{"formula": "periclase (MgO)", "case": "(Ti(Mg)–V(O)) defect complex, charge +1, spin 1/2, about C2v symmetry, nucleus: Mg with 5 O at 2.06 to 2.10 Å, 4.23 Å from the atom with the most spin", "xc": "hybrid DFT (HSE06)", "²⁵Mg nuclear quadrupole coupling constant [MHz]": 3.49, "quadrupolar asymmetry parameter ηQ": 0.08, "spin-up minus spin-down electron count in the atom's Voronoi cell [electrons]": -0.017, "s-projected spin magnetization within the atom's PAW sphere [electrons]": -0.001, "p contribution to the site's PAW-sphere spin magnetisation [electrons]": -0.001}
{"formula": "alpha-Al₂O₃", "case": "(Mg(Al)–N(O)) defect complex, charge +1, spin 1/2, about C1 symmetry, nucleus: Mg with 5 O at 1.85 to 2.22 Å and 1 N at 2.15 Å, part of the defect, 2.15 Å from the atom with the most spin", "xc": "DD-PBE0 on HSE06 geometries", "²⁵Mg nuclear quadrupole coupling constant [MHz]": -10.3, "spin-up minus spin-down electron count in the atom's Voronoi cell [electrons]": 0.010}
{"formula": "4H-SiC", "case": "(As(Si)–Mg(Si)) defect complex, 4H polytype, charge 0, spin 1/2, on the quasi-cubic site of Si and the quasi-cubic site of Si, about C1 symmetry, nucleus: Mg with 4 C at 2.06 to 2.17 Å, part of the defect, 2.17 Å from the atom with the most spin", "xc": "hybrid DFT (HSE06)", "²⁵Mg nuclear quadrupole coupling constant [MHz]": 16.4, "quadrupolar asymmetry parameter ηQ": 0.21, "spin-up minus spin-down electron count in the atom's Voronoi cell [electrons]": 0.056, "s-projected spin magnetization within the atom's PAW sphere [electrons]": -0.001, "p contribution to the site's PAW-sphere spin magnetisation [electrons]": 0.017, "d-projected spin magnetization within the atom's PAW sphere [electrons]": 0.006}
{"formula": "monoclinic Ga₂O₃", "case": "(Hf(Ga)–Mg(Ga)) defect complex, charge +1, spin 1/2, on the Ga site with 6 O at a mean 2.00 Å and the Ga site with 6 O at a mean 2.00 Å, about C1 symmetry, nucleus: Mg with 6 O at 1.98 to 2.12 Å, part of the defect, 2.12 Å from the atom with the most spin", "xc": "DD-PBE0 on HSE06 geometries", "remark": "the sign means little, as η is near 1", "²⁵Mg nuclear quadrupole coupling constant [MHz]": 7.09}
{"formula": "c-BN", "case": "(Mg(B)–V(N)) defect complex, charge +1, spin 1/2, about C3v symmetry, nucleus: Mg with 3 N at 1.91 Å, part of the defect, 2.48 Å from the atom with the most spin", "xc": "hybrid DFT (HSE06)", "²⁵Mg nuclear quadrupole coupling constant [MHz]": 4.67, "quadrupolar asymmetry parameter ηQ": 0.00, "spin-up minus spin-down electron count in the atom's Voronoi cell [electrons]": 0.165, "s-projected spin magnetization within the atom's PAW sphere [electrons]": 0.021, "p contribution to the site's PAW-sphere spin magnetisation [electrons]": 0.030, "d-projected spin magnetization within the atom's PAW sphere [electrons]": 0.003}